Simulation summary

WSiC2 (space group P3m1, No. 156), ε_biax = +1.5% in the (0001) plane by DFT (PBEsol) -> ε⊥ (normal to the (0001) plane) -0.892 %
TaPtS2Se2 (space group P-3m1), +1% biaxial strain in the (0001) plane by PBE+D3(BJ) -> ε⊥ (normal to the (0001) plane) -0.961 %
MgZn3O4 (space group P3m1), +2.4% biaxial strain in the (0001) plane by DFT (PBEsol) -> ε⊥ (normal to the (0001) plane) -2.775 %
WMoS4 (space group P-6m2), +0.5% biaxial strain in the (0001) plane by PBE+D3(BJ) -> ε⊥ (normal to the (0001) plane) -0.163 %
TiHf3C3N (space group R3m), +0.5% biaxial strain in the (0001) plane by DFT (PBEsol) -> ε⊥ (normal to the (0001) plane) -0.263 %
Ti5C2N3 (space group R-3m), +1% biaxial strain in the (0001) plane by DFT (PBEsol) -> ε⊥ (normal to the (0001) plane) -0.549 %
alpha-Co (space group P6_3/mmc, No. 194), ε_biax = +0.8% in the (0001) plane by DFT (PBEsol) -> ε⊥ (normal to the (0001) plane) -0.414 %
MgZnO2 (space group P3m1, No. 156), ε_biax = -1.5% in the (0001) plane by DFT (LDA) -> ε⊥ (normal to the (0001) plane) 1.692 %
Pt3Se4Te2 (space group P3m1, No. 156), ε_biax = +2% in the (0001) plane by rev-vdW-DF2 -> ε⊥ (normal to the (0001) plane) -2.794 %
LiAu2 (space group P-3m1, No. 164), ε_biax = +3.6% in the (0001) plane by DFT (PBEsol) -> ε⊥ (normal to the (0001) plane) -2.445 %
InAlPSb (space group R3m), +2% biaxial strain in the (0001) plane by DFT (LDA) -> ε⊥ (normal to the (0001) plane) -1.139 %
Pt6GeSi2 (space group P-6), +3% biaxial strain in the (0001) plane by DFT (r2SCAN) -> ε⊥ (normal to the (0001) plane) -4.646 %